Computed values

trigonal barium yttrium zinc germanide BaYZn₂Ge₂ [P3̄m1, #164] / M06-SX / calculated band gap: 0.00 eV
CSi3 [P3m1] / HISS+SOC / calculated band gap: 0.00 eV
monoclinic Rb₂ZrCl₂I₄ [C2/m, #12], (001) plane strained biaxially by +1% / DD-r2SCANH+SOC / calculated band gap: 4.07 eV
tetragonal yttrium gallium nitride YGaN₂ [P4̄m2, #115], under uniaxial strain of +1% in the [100] direction / HSE06 hybrid DFT / calculated band gap: 1.57 eV